Simulation summary

## SbGa3Se4Te2 in Cm, +1.6% uniaxial strain along [100], other dimensions held
GW (G0W0@PBEsol) results
calculated bandgap: 1.4 eV

## carbon tetrafluoride in Cmc2_1, at 3 GPa
HSE06+D3 results
calculated bandgap: 12.3 eV

## SnZnO2 in P2_1/m, at 10 GPa
DFT-LDA results
remark: doubtful: the gap is so narrow that the bands may be crossed or inverted
calculated Eg (direct): 0.901 eV

## RuIn2 in Fddd
MACE-MPA-0 (machine-learned potential) results
mean atomic volume: 19 Å^3/atom

## WSSe in R3m
HSE06+D3 results
mean atomic volume: 19 Å^3/atom

## RbAlAsH in P6_3mc
hybrid DFT (HSE06) results
calculated Eg (direct): 2.947 eV
shear modulus (VRH average): 24.29 GPa
E_VRH: 59.59 GPa
elastic stiffness c11: 82.33 GPa
elastic stiffness c12: 29.03 GPa
elastic stiffness c13: 15.85 GPa

## Ag2ZnSiSSe3 in Cm, on the lattice of Ag2CdSiSSe3
hybrid DFT (HSE06) results
electron band mass: 0.16 m₀

## LaVGeN in P4/nmm
vdW-DF3-opt2 results
mean atomic volume: 17 Å^3/atom

## Li3TaNb2Co3Al3 in P1
DFT (r2SCAN) results
remark: doubtful: the gap is so narrow that the bands may be inverted
mh* (harmonic average over directions): 1.093 m₀

## ZnSnO3 in Amm2
SOGGA results
electron band mass: 0.22 m₀

## B2 strontium sulfide, at 4.5 GPa
rSCAN results
electron band mass: 0.35 m₀

## PdSe in Fm-3m
vdW-DF3-opt2 results
ΔHf: -0.2 eV atom⁻¹

## Zn8S5Se2Te in P3m1, -1.5% biaxial strain in the (0001) plane
DFT (r2SCAN) results
a-axis lattice constant: 3.863 Å
lattice parameter c: 25.90 Å
theoretical density: 4.805 g cm⁻³
avg. NN distance rNN: 2.360 Å
shortest S–X distance (X in the first shell): 2.323 Å
d_max from S to its first coordination shell: 2.355 Å

## Hg2Cd4S3Se3 in P3m1, at 1 GPa
hybrid DFT (HSE06) results
ΔV/V0: -1.744 %

## Cs2CaMn2Te4 in C2/m, +1.6% biaxial strain in the (010) plane
DFT (r2SCAN) results
remark: doubtful
mh* (harmonic average over directions): 0.617 m₀

## BaPdMnGa in R3m
SevenNet-0 (machine-learned potential) results
minimum optical phonon frequency ω_min at the Γ point (imaginary modes negative): 55.14 cm-1

## In4GaAs4Sb in R3m
DFT (r2SCAN) results
mean atomic volume: 29 Å^3/atom

## CsLaTa2O6 in Fm-3m
AM05 results
mean density of states in a window of roughly ±0.2 eV centred on EF: 0.301 states/eV per atom

## Sc3CuO in P4/mbm
DFT-LDA results
ΔHf: -1.5 eV atom⁻¹

## CdSb2 in P-3m1
DFT (PBEsol) results
minimum optical phonon frequency ω_min at the Γ point (imaginary modes negative): 95.24 cm-1

## Si8C2SnGe5 in Fmm2, +0.75% shear strain between [100] and [010]
DFT (r2SCAN) results
avg. NN distance rNN: 2.265 Å
shortest Ge–X distance (X in the first shell): 2.341 Å
d_max from Ge to its first coordination shell: 2.364 Å

## Ta6W5Nb in Immm, -1.5% biaxial strain in the (001) plane, other dimensions held
hybrid DFT (HSE06) results
mean density of states in a window of roughly ±0.4 eV centred on EF: 0.699 states/eV per atom
strain energy Es: 13.93 meV atom⁻¹
⟨σ∥⟩ (tension positive): -9.216 GPa

## Nb8Fe in Fmmm, at 8 GPa
DFT (PBEsol) results
mean density of states in a window of roughly ±0.2 eV centred on EF: 0.915 states/eV per atom

## Sr2UCu2S5 in C2/m, +1% uniaxial strain along [001]
HISS results
net spin moment: 0.2 Bohr magnetons per atom

## Co2AgPd in P2_1/m
PBEsol+DMFT results
largest long-lived d-shell local moment in the paramagnetic state: 1.380 μ_B
largest equal-time local magnetic moment of any d shell: 1.795 μ_B
quasiparticle mass enhancement factor m*/mb: 3.492

## BeMg6Te7 in R3
DFT (PBEsol) results
mh* (harmonic average over directions): 0.389 m₀
shear modulus (VRH average): 13.76 GPa
E_VRH: 36.96 GPa
elastic stiffness c11: 60.67 GPa
elastic stiffness c12: 29.76 GPa

## MnRh2In in P4/mmm, -2% biaxial strain in the (001) plane
DFT (r2SCAN) results
remark: without LO-TO splitting
highest optical phonon frequency at Γ: 252 cm-1

## Sr3AsClBr2 in P4/mmm, -1% biaxial strain in the (001) plane
DFT (PBEsol) results
mh* (harmonic average over directions): 0.345 m₀
strain energy Es: 1.885 meV atom⁻¹
⟨σ∥⟩ (tension positive): -0.972 GPa

## GdCuSTe in R-3m, +1% uniaxial strain along [0001]
hybrid DFT (HSE06) results
calculated bandgap: 1.7 eV

## Y3PdIn5 in P-62m
DFT (PBEsol) results
minimum optical phonon frequency ω_min at the Γ point (imaginary modes negative): 70.55 cm-1

## HfTi2SSe5 in P3m1
DFT-LDA results
mean density of states in a window of roughly ±0.2 eV centred on EF: 0.262 states/eV per atom

## La4AgS7 in C2/m
SevenNet-0 (machine-learned potential) results
ΔHf: -1.8 eV atom⁻¹